First-principles data

## Nb2SiS10 (P21212)
r²SCAN+rVV10 results
a-axis electron effective mass: 6.6 m_e
effective mass of electrons along the crystallographic b axis: 6.9 m_e
electron m* (∥ c): 33 m_e

## La2In5Sn (Pbam), Mössbauer hyperfine parameters of 119Sn
r2SCAN results
Sn isomer shift δ (vs. CaSnO3 or SnO2): 2.32 mm/s
electric quadrupole splitting at the tin nucleus: -1.81 mm/s
electric field gradient (EFG) V_zz at tin nuclei: 21.8 ×10²¹ V/m²
η_Q(Sn): 0.12

## K3NaCr2O8 (P-3m1)
r2SCAN results
n(K 3p) per atom summed over filled states: 6.0
VBM-referenced center of mass of the occupied K 3p partial DOS: -11.06 eV
n(Cr 3d) per atom summed over filled states: 3.9
VBM-referenced center of mass of the occupied Cr 3d partial DOS: -3.31 eV
n(O 2p) per atom summed over filled states: 4.8
VBM-referenced center of mass of the occupied O 2p partial DOS: -1.69 eV

## Pb8Zn(BO3)6 (R-3)
r2SCAN results
NN B–O separation: 1.38 angstrom
NN Zn–O separation: 2.12 angstrom
NN Pb–O separation: 2.27 angstrom